EuRu2Si2 in I4/mmm by r2SCAN => density of states within about 0.4 eV of the Fermi energy 1.281 states/eV per atom, spin polarization P close to the Fermi level 70.18 %, Hill shear modulus 76.01 GPa, isotropic Young's modulus in the Voigt–Reuss–Hill (VRH) scheme 186.2 GPa, C11 243.6 GPa, C12 93.04 GPa
Nb₂CuC MAX phase, neutral vacant Nb site (Va_Nb), supercell size: 32 atoms by r2SCAN => density of states within about 0.4 eV of the Fermi energy 0.610 states/eV per atom
AlB6N4P3 in R3m, Ge substituting for B (site 2 of 6), 16.7% Ge by PBEsol => density of states within about 0.4 eV of the Fermi energy 0.089 states/eV per atom
triclinic Mn₄ZrTiSe₈ in P1̄ by r2SCAN => density of states within about 0.4 eV of the Fermi energy 0.293 states/eV per atom, spin polarization P close to the Fermi level 75.01 %, largest atomic spin magnetic moment 4.341 μB, Mn₂TiSe₄–Mn₂ZrSe₄ mixing energy (C2/m endmembers as reference) 5.052 meV atom⁻¹
MgPd14In in P4/mmm, neutral In-on-Pd antisite (site 4 of 5), 32-atom cell by v2-sregTM => density of states within about 0.4 eV of the Fermi energy 1.068 states/eV per atom
hexagonal CaNi₃Al₂ in P6/mmm by HSE06 => density of states within about 0.4 eV of the Fermi energy 0.277 states/eV per atom
cubic niobium monoxide in Pm3̄m by r2SCAN => density of states within about 0.4 eV of the Fermi energy 0.370 states/eV per atom
trigonal Ca₂Pd₉Sb₄ in P3̄m1 by HSE06 => density of states within about 0.4 eV of the Fermi energy 0.371 states/eV per atom
monoclinic Ir₄In₃Sn₃ in P2/m by OFR2 => density of states within about 0.4 eV of the Fermi energy 0.376 states/eV per atom
rhombohedral Mg₂YCu₂Ge₂ in R3̄m, As dopant on a Ge site (As_Ge), 1-in-14 replacement by r2SCAN+rVV10+SOC => density of states within about 0.4 eV of the Fermi energy 0.202 states/eV per atom
trigonal La₂AgIn₃ in P3m1 by HSE12s => density of states within about 0.4 eV of the Fermi energy 0.277 states/eV per atom
tetragonal MgTaIr₂ in P4/mmm, neutral vacant Ta site (Va_Ta), supercell size: 32 atoms by HSE06 => density of states within about 0.4 eV of the Fermi energy 0.305 states/eV per atom